Q: What does LDA give for Ga<sub>2</sub>Al<sub>3</sub>As<sub>2</sub>P<sub>3</sub> [Cm]?
A: The hole mass (harmonic mean over directions) is 0.349 m_e.

Q: What does PBE+D3(BJ) give for the (010) surface of In2AlP3 [Imm2] (6.1 Å film)?
A: The ionization potential is 5.16 eV.

Q: What does SCAN give for a neutral In vacancy (site 2 of 2) in InAlGaN3 [Pmm2] (24-atom cell, from the pure elements) (remark: doubtful: it includes the strain energy of another functional's geometry)?
A: The formation energy is 5.35 eV.

Task: estimate the PBEsol result for CoNi<sub>4</sub>Al<sub>5</sub> [P4/mmm].
Answer: lattice constant a 2.844 Å, lattice constant c 14.38 Å, density 6.117 g/cm³, mean distance to the nearest neighbour 2.470 Å and shortest distance between two atoms 2.459 Å

Task: estimate the SCAN result for a neutral Sn-on-Se antisite (site 6 of 7) in SnGa<sub>4</sub>Se<sub>7</sub> [Pc] (24-atom cell).
Answer: calculated widest gap near the Fermi level 0.513 eV and calculated gap between filled and empty levels 0.513 eV
Measurements on undoped SnGa4Se7 (monoclinic, Pc) find a band gap of 2.55 eV (single crystal).

Q: What does r2SCAN+rVV10 give for a Sn substitutional on Sb in Na<sub>3</sub>SbO<sub>4</sub> [P-43n] (1 in 4) (remark: doubtful: it includes the strain energy of another functional's geometry)?
A: The substitution energy is 2.47 eV.

Task: estimate the PBE result for the (010) face of InAl<sub>5</sub> [C2/m] (18.2 Å film).
Answer: surface energy 0.88 J/m²

Task: estimate the r2SCAN result for ZnCdIn<sub>4</sub>O<sub>8</sub> [F-43m].
Answer: mean electron effective mass 0.19 electron masses

Q: What does PBE give for an Ag substitutional on Hg in HgMnO<sub>3</sub> [Pm-3m] (12.5% Ag)?
A: The lattice constant a is 3.797 Å, the mean distance from the doped site to its 12 nearest neighbours is 2.731 Å and the change in volume per atom is -0.540 %.

Q: What does PET-OMat-S (machine-learned potential) give for P substituting for Si (site 7 of 7) in GeSi7 [Pm] (1 in 28)?
A: The substitution energy is 0.05 eV.

Task: estimate the PBE result for the (11-20) face of CaMg<sub>2</sub>Bi<sub>2</sub> [P-3m1] (7.2 Å film).
Answer: surface energy 0.54 J/m²

Q: What does rev-vdW-DF2 give for a sheet of NbBiCl [P3m1] (1 layer)?
A: The formation energy is -0.41 eV per atom.

Q: What does PBEsol give for MgZn5O6 [P31m]?
A: The volume is 11.9 Å³ per atom.

Q: What does LDA give for ordered NbAs<sub>0.5</sub>P<sub>0.5</sub> [Cm] (remark: doubtful: it includes the strain energy of another functional's geometry)?
A: The formation energy is -0.91 eV per atom.

Task: estimate the HSEsol result for GeBi<sub>2</sub>S<sub>2</sub>Te<sub>2</sub> [R3m].
Answer: calculated band gap 1.19 eV

Task: estimate the PBEsol+D3(BJ) result for the (11-20) face of Ga<sub>2</sub>Al<sub>3</sub>Sb<sub>4</sub>As [R3m] (4.3 Å film).
Answer: ionization potential 5.00 eV

Q: What does LDA (VWN) give for the (110) face of FeCoMn<sub>2</sub> [F-43m] (4.0 Å film)?
A: The largest spin moment on one atom is 3.612 μB.

Task: estimate the HSE06 result for a neutral Al monovacancy (site 2 of 2) in ScGaAl<sub>2</sub>N<sub>4</sub> [Pm] (32-atom cell).
Answer: calculated widest gap near the Fermi level 2.200 eV, calculated gap between filled and empty levels 1.279 eV, net spin moment of the cell 3 μB and largest spin moment on one atom 0.559 μB

Q: What does PBE give for a B substitutional on Sn in ordered Sn<sub>0.5</sub>Ge<sub>0.5</sub> [F-43m] (1 in 16) (remark: doubtful: it includes the strain energy of another functional's geometry)?
A: The substitution energy is 1.34 eV.

Q: What does PBEsol give for a Li substitutional on Mg in Mg<sub>3</sub>NH<sub>3</sub> [Pm-3m] (1 in 12) (remark: doubtful)?
A: The net spin moment of the cell is 0.482 μB and the largest spin moment on one atom is 0.068 μB.

Q: What does PBEsol give for the (10-10) face of ZrTa<sub>2</sub>C<sub>3</sub> [P-3m1] (11.0 Å film)?
A: The work function is 4.46 eV.

Q: What does PBE give for a slab cut parallel to the (010) plane of Ti<sub>2</sub>GaSi (about 10 Å thick (on the ordered crystal's own axes), with Ge for the outermost Ga)?
A: The mean distance to the nearest neighbour is 2.534 Å, the height between the outermost atoms is 9.641 Å and the distance from a replaced site to the nearest atom of the rest of the film is 2.501 Å.

Q: What does PBE give for a slab cut parallel to the (100) plane of HfSi (about 14 Å thick, with Pd for the outermost Hf)?
A: The density of states within about 0.2 eV of the Fermi level is 0.407 states/eV per atom.

Task: estimate the MACE-MPA-0+D3(BJ) (machine-learned potential) result for a neutral O monovacancy (next to 2 Nb) in K<sub>2</sub>TaNbO<sub>6</sub> [P4/mmm] (30-atom cell, from the pure elements).
Answer: formation energy 4.88 eV

Task: estimate the PBE result for Sb substituting for Se in Cd2SeTe [P-4m2] (12.5% Sb) (remark: doubtful).
Answer: net spin moment of the cell 0.197 μB and largest spin moment on one atom 0.074 μB

Task: estimate the PBE0@PBE result for the (100) surface of Ga3As2Sb [Imm2] (4.1 Å film).
Answer: calculated band gap 2.71 eV

Q: What does PBE give for Ba<sub>2</sub>ZrTiO<sub>6</sub> [Fm-3m]?
A: The volume is 14.1 Å³ per atom.

Q: What does PBEsol give for the (11-20) face of BaTlSiH [P3m1] (6.8 Å film)?
A: The distance between the film's outermost nuclei is 6.727 Å and the shortest distance between two atoms is 1.851 Å.

Q: What does PBE give for the (110) face of Ru<sub>3</sub>Ag [P4/mmm] (7.6 Å film)?
A: The calculated band gap is 0.00 eV.

Task: estimate the r2SCAN+rVV10 result for a slab cut parallel to the (11-20) plane of ordered Hg<sub>0.4</sub>Zn<sub>0.6</sub>S (about 8 Å thick (on the ordered crystal's own axes), with Te for the outermost S).
Answer: electron affinity 3.90 eV

Task: estimate the PBEsol result for a neutral Zr vacancy (site 1 of 3) in Hf2Zr3VN6 [C2] (36-atom cell).
Answer: mean outward shift of the defect site's first shell of neighbours 0.051 Å and largest shift of a host atom 0.140 Å

Task: estimate the PBE result for the (10-11) face of dhcp Al (7.8 Å film).
Answer: surface energy 0.87 J/m²
In the lab, Al (fcc, Fm-3m) shows a mean surface energy of 1.14 J/m².